First-principles data

h-boron nitride, substitutional Mg on the B site (Mg_B), net magnetization 1 μB (q = 0), 0 μB (q = -1)
functional: DD-r²SCAN
remark: it has rearranged away from the named sites
configuration-coordinate difference ΔQ between the q = 0 and q = -1 equilibrium geometries: 1.68 amu^½ Å
maximum ionic displacement between the 0 and -1 charge states: 0.20 Å

Rh-substituted Nb(110) (one host atom replaced in the top layer)
functional: BEEF-vdW on rescaled rev-vdW-DF2 geometries
remark: the same calculation in rev-vdW-DF2 missed its lab check on pure metals
Rh_Nb defect formation energy with chemical potentials from solid Rh and solid Nb: -1.25 eV
segregation energy E_seg with respect to the same type of site at a depth of 4.6 Å (negative if this site is favoured): 0.06 eV

O vacancy in the near-interface region of SiO2 on polar-face 4H-SiC, 5.2 Å into the amorphous SiO2 from interface 1, the Si face, (0001), of 4H-SiC against SiO2, total charge 0, reaction: Si-Si + a free H atom → Si• + H-Si, or a bridge of H
functional: LC-ωPBE + transition-state theory with a kT/h prefactor
remark: one path at one site in one model; more than one step, with one saddle converged; not checked against measurements
log10(k_rev/s⁻¹) with zero-point energy correction at 125 °C: -12.2
log10(k_rev/s⁻¹) with zero-point energy correction at 400 °C: -1.7

third transition state for Si–N bond cleavage by aqueous OH⁻ in the silicon nitride cluster model Si(OH)3-NHSi(NH2)3, 3 further explicit waters, etchant at 1 mol/L, associative path; at this point: Si-N breaks and H transfer
functional: ωB97M-V/SMD//B3LYP-D4
WBI of the Si–N bond to the leaving group: 0.21
intrinsic atomic orbital (IAO) charge on the Si center: 1.88 e
IAO charge q(N) of the leaving atom: -0.98 e

4H-silicon carbide (P6_3mc), P-Sc pair (P_C–Sc_Si), 4H polytype, charge +1, spin 1/2, on the quasi-cubic site of C and the quasi-cubic site of Si, about Cs symmetry, nucleus: Si with 4 C at 1.86 to 1.88 Å, 1.86 Å from the atom with the most spin, mean of 2 alike
functional: HSE06
remark: the isotropic part lacks core polarization
Si-29 contact hyperfine constant: 29.5 MHz
²⁹Si dipolar hyperfine coupling T (A∥ = a_iso + 2T): 0.50 MHz

bare anatase TiO2(101) surface, reaction Ti(CF3COO)* + CF3COOH(g) → Ti(CF3COO)2* + H* (on O) at a top Ti atom (originally bonded to 5 O), surface area of 1.55 nm² per cell
functional: HSE06-D3(BJ)//r²SCAN+rVV10
remark: not checked against measurements; a state may be metastable
ligand-uptake reaction energy: -0.74 eV

Ag interstitial in a-Ni50Ta50, initially placed in the largest voids and relaxed, averaged over sites
functional: RPBE on r²SCAN geometries
remark: the same calculation in r2SCAN missed its lab check; a learned potential made the glass; single hops understate the barrier to diffusion
min Em (single hop): 1.70 eV

zirconium silicate (I4_1/amd), P-vacancy pair (P_Si–v_O), charge 0, spin 1/2, about Cs symmetry, nucleus: Si with 4 O at 1.62 to 1.63 Å, 7.3 Å from the atom with the most spin
functional: PBEsol on HSE06 geometries
remark: the isotropic part lacks core polarization
Si-29 contact hyperfine constant: -10.4 MHz
²⁹Si dipolar hyperfine coupling T (A∥ = a_iso + 2T): -0.59 MHz